DFT results

Q: What does PET-MAD-S 1.6 (machine-learned potential) give for tetragonal TlHF2 [I4/mcm, tetragonal]?
A: The mean atomic volume is 15.2 Å³ per atom.